{"formula": "LiPdPtBe intermetallic", "sg": "F-43m, cubic", "xc": "r2SCAN", "resistivity at 300 K [μΩ cm]": 3.9}
{"formula": "calcium copper germanide (CaCuGe)", "sg": "P-6m2, hexagonal", "xc": "r2SCAN", "density [g/cm³]": 4.89, "energy above competing phases [meV/atom]": 21, "cohesive energy [eV/atom]": 3.78, "states at Fermi level [per eV per atom]": 0.36}
{"formula": "calcium niobium oxynitride", "sg": "P4bm, tetragonal", "xc": "r2SCAN+rVV10", "formation energy [eV/atom]": -2.57}
{"formula": "HF·H2O", "sg": "P3, trigonal", "xc": "r2SCAN+rVV10", "formation energy [eV/atom]": -1.32}
{"formula": "barium indium aluminum oxide (Ba2InAlO5)", "sg": "P63/mmc, hexagonal", "xc": "r2SCAN with independent particles and HSE06's gap", "electronic permittivity by independent particles": 3.40, "Abbe number": 34.6, "spread of the onset of absorption between polarisations [eV]": 0.92, "absorption coefficient at 589 nm [per μm]": 0.00}
{"formula": "niningerite (magnesium monosulfide)", "xc": "HSE06", "theoretical band gap [eV]": 3.80}
{"formula": "magnesium indium gallium oxide (MgInGaO4)", "sg": "R3m, rhombohedral", "xc": "r2SCAN", "shear modulus [GPa]": 67, "Young's modulus [GPa]": 177}
{"formula": "Ti5OsSb", "sg": "R3m", "xc": "r2SCAN", "volume [Å³/atom]": 16.7}
{"formula": "TaWO5(ClO2)", "sg": "P-1, triclinic", "xc": "r2SCAN, of the electrons alone, at long wavelengths", "refractive index": 2.069, "birefringence": 0.390}
{"formula": "lutetium yttrium germanide (Lu3Y2Ge3)", "sg": "Cmcm, orthorhombic", "xc": "r2SCAN", "root-mean-square Fermi velocity [10⁵ m/s]": 2.66}
{"formula": "InGaSeS", "sg": "P63mc, hexagonal", "xc": "rev-vdW-DF2", "volume [Å³/atom]": 25.9}
{"formula": "MgCuGe3As5", "sg": "P1", "xc": "r2SCAN", "volume [Å³/atom]": 23.0}
{"formula": "TlGaCr2O8", "sg": "C2/m", "xc": "r2SCAN", "formation energy [eV/atom]": -1.78}
{"formula": "Pt3HgTl2", "sg": "P6/mmm", "xc": "r2SCAN", "volume [Å³/atom]": 21.5}
{"formula": "CaAg intermetallic", "sg": "Cmcm, orthorhombic", "xc": "linear response in PBEsol", "electron-phonon coupling λ": 0.24}
{"formula": "LaYb intermetallic", "sg": "Pm-3m, cubic", "xc": "r2SCAN", "volume [Å³/atom]": 36.5}
{"formula": "magnesium zirconium nitride (MgZr3N)", "sg": "Pm-3m, cubic", "xc": "PBEsol", "phonon-limited resistivity at 300 K along the best direction [μΩ cm]": 27.76, "ratio of the highest to the lowest resistivity by direction": 1.00, "phonon-limited resistivity at 77 K by Ziman's formula [μΩ cm]": 4.09, "rise of the phonon-limited resistivity with temperature at 300 K [% per K]": 0.38, "Drude lifetime of the electrons at 300 K [fs]": 13.2, "plasma energy in PBEsol [eV]": 3.65}
{"formula": "calcium lutetium hafnium oxide (Ca3Lu2Hf3O12)", "sg": "Ia-3d, cubic", "xc": "r2SCAN", "density [g/cm³]": 6.92, "energy above competing phases [meV/atom]": 146, "cohesive energy [eV/atom]": 6.96}
{"formula": "CsCl-type PdIn", "xc": "r2SCAN+rVV10", "volume [Å³/atom]": 17.2}
{"formula": "cesium protactinium oxide (CsPaO3)", "sg": "Pm-3m, cubic", "xc": "r2SCAN", "remark": "without LO-TO splitting", "highest zone-center phonon [cm-1]": 326}
{"formula": "BeV2O6", "sg": "C2", "xc": "r2SCAN", "formation energy [eV/atom]": -2.56}
{"formula": "KNaTlPO4", "sg": "P21/m, monoclinic", "xc": "r2SCAN", "volume [Å³/atom]": 15.5}
{"formula": "indium tin chloride (InSn2Cl5)", "sg": "I4/mcm, tetragonal", "xc": "r2SCAN", "magnetic moment [μB/atom]": 0.00}
{"formula": "CoIrIn2 intermetallic", "sg": "Fm-3m, cubic", "xc": "PBEsol", "formation energy [eV/atom]": 0.02}